Formula; Space group; Functional; Volume [Å³ per atom]
Ca2 Zn1; C2/m; DFT (r2SCAN); 32